compound & system & theory & remark & E$_B$(Hf 4f7/2) (adsorbate-free surface E$_{vac}$ = 0, calibrated to one experimental line) [eV] \\
\hline
hydroxylated (-111) face of monoclinic-phase HfO$_2$ bearing 2.3 terminal and 2.3 bridging OH groups per square nanometer & surface Hf atom (bonded to 6 O, and to Cl of the adsorbate; 1.5 Å below the adsorbate-free surface's top heavy atom) beside intact adsorbed SiH3Cl, areal coverage of 0.76 per square nanometer & PBEsol ΔSCF on r2SCAN+rVV10 geometries & its lab check passed, but had no case like this; partly dissociated, with a bond stretched by over 18%; its calibration, in a metal, may not carry over; at best metastable, as a reacted form is lower; less sure for a transition metal in a compound & 21.17 \\